formula & case & method & remark & result \\
\hline
pristine Cu(111) & inhibitor layer of CF3C2H4SH (bound by CF3C2H4SH → C3H4SF3* + ½ H2), 1.48 nm² cell & RPBE//r²SCAN+rVV10 & r2SCAN+rVV10 missed its lab check on layers' densities and losses & reaction energy per added molecule (from 0 to 0.7 per nm²) -0.10 eV \\
Si(100)-(2×1) surface with one NH2 and one H per dimer and all NH2 groups aligned on one side of the row & MoCl5 adsorbed on a full inhibitor layer of butanethiol (bound by BuSH + NH2* → C4H9S* + NH3; 3.4 per nm²), 1.18 nm² cell & r²SCAN+rVV10 & not checked against measurements & molecular adsorption energy (negative if bound) -0.66 eV \\